Simulation summary

r2SCAN gives InAl4Sb4As (I-4, #82) a harmonic mean of the directional hole effective masses of 0.195 m0, a G_Hill of 32.28 GPa, a polycrystalline Young's modulus (Hill) of 81.35 GPa, an elastic constant C11 of 93.14 GPa and an elastic constant C12 of 34.93 GPa.